First-principles data

At the r2SCAN+rVV10 level, CdGdKTe<sub>3</sub> (space group Cmcm, #63) shows an energy above hull of 18 meV/atom, a cohesive energy of 3.59 eV/atom, a density of 5.61 g/cm³ and a formation energy with spin-orbit coupling of -1.240 eV/atom. According to r2SCAN meta-GGA, Ca1 Co1 Fe1 Si2 (space group I-4m2, no. 119) has a plasma frequency of 2.30 eV, a rms Fermi velocity of 2.52 ×10⁵ m/s, a resistivity times mean free path of 25.3 ×10⁻¹⁶ Ω m², a lowest plasma frequency of 1.98 eV, a highest plasma frequency of 2.44 eV and a resistivity times mean free path along best axis of 22.9 ×10⁻¹⁶ Ω m². According to HSE06 hybrid DFT, C<sub>12</sub>H<sub>8</sub>Cl<sub>2</sub>FeN<sub>4</sub> (space group P2<sub>1</sub>/c, #14) has a calculated least direct gap of 2.30 eV. According to r2SCAN+rVV10, HfAg<sub>4</sub>Te<sub>4</sub> (space group I-42m, #121) has a mean electron effective mass of 0.73 m_e. At the r2SCAN meta-GGA level, GaV4S8 (space group F-43m) shows an elastic constant (C11) of 137 GPa, an elastic constant (C12) of 53.3 GPa and an elastic constant (C44) of 57.4 GPa. At the r2SCAN+U level, PbAc2NiO6 (space group C2/m) shows a mean electron effective mass of 0.44 m_e. At the r2SCAN meta-GGA level, GaIn<sub>5</sub>Mg<sub>4</sub> (space group P-1, #2) shows a reflectance (450 nm) of 86 %, a reflectance (550 nm) of 86 %, a reflectance (633 nm) of 85 % and a reflectance (650 nm) of 85 %. According to r2SCAN meta-GGA, MoO<sub>3</sub> (space group P6<sub>3</sub>, #173) has a bulk modulus of 78 GPa. At the r2SCAN meta-GGA level, Sn<sub>4</sub>Au<sub>3</sub>MgBa<sub>2</sub> (space group P-4m2, #115) shows a resistivity times mean free path along worst axis of 44.6 ×10⁻¹⁶ Ω m². At the r2SCAN+rVV10 level, Cu<sub>2</sub>SO<sub>4</sub> (space group Fddd, #70) shows a shear modulus of 24.4 GPa, a Young's modulus of 65.6 GPa, a Poisson ratio of 0.35, a density of 4.36 g/cm³, a hydrostatic bulk modulus of 46.6 GPa and a universal anisotropy index of 5.6. Experimentally, Cu2SO4 (Fddd) has a density of 3.605 g/cm³. At the r2SCAN meta-GGA level, Pt<sub>7</sub>Ni<sub>2</sub>Ca<sub>3</sub> (space group R-3m, #166) shows a states at Fermi level with spin-orbit coupling of 0.48 per eV per atom and a cohesive energy with spin-orbit coupling of 5.04 eV/atom. At the r2SCAN meta-GGA level, Mg<sub>9</sub>LaBa<sub>2</sub> (space group R-3m, #166) shows a bulk modulus of 29 GPa.